DFT results

Calculations on Cs2Sn(IO3)6 (R-3, rhombohedral) with r2SCAN yield a field gradient Vzz (Cs) of 3.93 ×10²¹ V/m², a field gradient's asymmetry (Cs) of 0.00, a quadrupole coupling size (Cs) of 0.326 MHz, a highest NQR line (Cs) of 0.070 MHz, a field gradient Vzz (Sn) of -0.92 ×10²¹ V/m² and a field gradient's asymmetry (Sn) of 0.00.

With r2SCAN, we obtain for CsZrBS4 (P2_1/m, monoclinic) a field gradient Vzz (Cs) of 7.83 ×10²¹ V/m², a field gradient's asymmetry (Cs) of 0.36, a quadrupole coupling size (Cs) of 0.649 MHz, a highest NQR line (Cs) of 0.137 MHz, a field gradient Vzz (Zr) of -9.22 ×10²¹ V/m² and a field gradient's asymmetry (Zr) of 0.67.

Calculations on Ca2ScPt4Ge3 (P-4m2, tetragonal) with r2SCAN yield a field gradient Vzz (Ca) of 1.16 ×10²¹ V/m², a field gradient's asymmetry (Ca) of 0.49, a quadrupole coupling size (Ca) of 1.14 MHz, a highest NQR line (Ca) of 0.238 MHz, a field gradient Vzz (Sc) of 1.55 ×10²¹ V/m² and a field gradient's asymmetry (Sc) of 0.00.

Calculations on YNi2Al5 (I4/mmm, tetragonal) with r2SCAN yield a field gradient Vzz (Y) of 1.48 ×10²¹ V/m², a field gradient's asymmetry (Y) of 0.00, a field gradient Vzz (Ni) of -1.96 ×10²¹ V/m², a field gradient's asymmetry (Ni) of 0.00, a quadrupole coupling size (Ni) of 7.66 MHz and a highest NQR line (Ni) of 3.83 MHz.

Calculations on Rh4IrCu (C2/m, monoclinic) with r2SCAN yield a field gradient Vzz (Cu) of 0.30 ×10²¹ V/m², a field gradient's asymmetry (Cu) of 0.94, a quadrupole coupling size (Cu) of 1.61 MHz and a highest NQR line (Cu) of 0.914 MHz.

With r2SCAN+rVV10, we obtain for RbHgICl2 (Pmmn, orthorhombic) a field gradient Vzz (Rb) of -1.43 ×10²¹ V/m², a field gradient's asymmetry (Rb) of 0.45, a quadrupole coupling size (Rb) of 4.60 MHz, a highest NQR line (Rb) of 2.38 MHz, a field gradient Vzz (I) of 74.4 ×10²¹ V/m² and a field gradient's asymmetry (I) of 0.03.

Calculations on ScPdAs (Pnma, orthorhombic) with r2SCAN yield a field gradient Vzz (Sc) of -0.93 ×10²¹ V/m², a field gradient's asymmetry (Sc) of 0.86, a quadrupole coupling size (Sc) of 4.96 MHz, a highest NQR line (Sc) of 0.979 MHz, a field gradient Vzz (As) of 8.99 ×10²¹ V/m² and a field gradient's asymmetry (As) of 0.23.

Calculations on ZrTaB3 (Cmcm, orthorhombic) with r2SCAN yield a field gradient Vzz (Zr) of 3.45 ×10²¹ V/m², a field gradient's asymmetry (Zr) of 0.25, a quadrupole coupling size (Zr) of 14.7 MHz, a highest NQR line (Zr) of 4.35 MHz, a field gradient Vzz (Ta) of 13.2 ×10²¹ V/m² and a field gradient's asymmetry (Ta) of 0.42.

Calculations on CaAg2Zn10 (Fmmm) with r2SCAN yield a field gradient Vzz (Ca) of -0.67 ×10²¹ V/m², a field gradient's asymmetry (Ca) of 0.79, a quadrupole coupling size (Ca) of 0.657 MHz, a highest NQR line (Ca) of 0.131 MHz, a field gradient Vzz (Ag) of -4.90 ×10²¹ V/m² and a field gradient's asymmetry (Ag) of 0.29.

With r2SCAN, we obtain for Ti2Rh5Al (Pbam, orthorhombic) a field gradient Vzz (Ti) of -0.72 ×10²¹ V/m², a field gradient's asymmetry (Ti) of 0.23, a quadrupole coupling size (Ti) of 4.28 MHz, a highest NQR line (Ti) of 0.913 MHz, a field gradient Vzz (Al) of 1.33 ×10²¹ V/m² and a field gradient's asymmetry (Al) of 0.55.

With r2SCAN+rVV10, we obtain for Ca3Y3MgSe8 (R-3m, rhombohedral) a field gradient Vzz (Mg) of -0.04 ×10²¹ V/m².

With r2SCAN, we obtain for MgCu2Au8 (C2/m, monoclinic) a field gradient Vzz (Mg) of -0.53 ×10²¹ V/m², a field gradient's asymmetry (Mg) of 0.36, a quadrupole coupling size (Mg) of 2.55 MHz, a highest NQR line (Mg) of 0.747 MHz, a field gradient Vzz (Cu) of -0.73 ×10²¹ V/m² and a field gradient's asymmetry (Cu) of 0.01.